Q: What does DFT-r2SCAN give for a neutral O monovacancy in KSbO3-type Bi3Ir3O11 (O-rich limit)?
A: The formation energy is 2.49 eV.

Q: What does r2SCAN+U give for a neutral Ni monovacancy in CaNiO2 (#166) (Ni-rich limit)?
A: The formation energy is 4.60 eV.

Q: What does DFT-r2SCAN give for a neutral O monovacancy in Rh3Nb4O14 (#136) (O-rich limit)?
A: The formation energy is 3.61 eV.

Q: What does DFT-r2SCAN give for a neutral O monovacancy in BaGe4O9 (#150) (O-rich limit)?
A: The formation energy is 3.58 eV.

Task: estimate the r2SCAN+rVV10 result for a neutral In monovacancy in ordered Hg0.25Cd0.75In2Se4 (#111) (In-rich limit).
Answer: formation energy 3.56 eV

Q: What does DFT-r2SCAN give for a neutral In monovacancy in Mn2Sc3In2Ti4N8 (#164) (In-rich limit)?
A: The formation energy is 0.25 eV.

Q: What does DFT-r2SCAN give for a neutral N monovacancy in CaLuHfN3 (#151) (N-rich limit)?
A: The formation energy is 3.44 eV.

Task: estimate the DFT-r2SCAN result for a neutral Pb monovacancy in ordered K0.5Na0.5Pb2BiSe2S2 (#10) (Pb-rich limit).
Answer: formation energy 2.85 eV